Computed values

Tb2MgS4 (Cmc21) by r²SCAN -> E_form -2.19 eV atom⁻¹
Ce-Mg-Ni compound CeMg2Ni (Cmcm, no. 63) by r²SCAN -> E_form -0.17 eV atom⁻¹